1. hydroxyl-covered monoclinic HfO$_2$($\bar{1}$11) with OH densities of 2.3 nm⁻² (terminal) and 2.3 nm⁻² (bridging), Cl atom (bonded to Zr) of intact adsorbed ZrCl4, coverage 0.76 × 10¹⁴ cm⁻²: HSE06 ΔSCF on r2SCAN+rVV10 geometries (remark: its lab check passed, but had no case like this; at best metastable, as a reacted form is lower; a bond of the surface opens) core-level Cl 2p3/2 binding energy (from the vacuum level of the adsorbate-free surface, calibrated to one measured line) 203.37 eV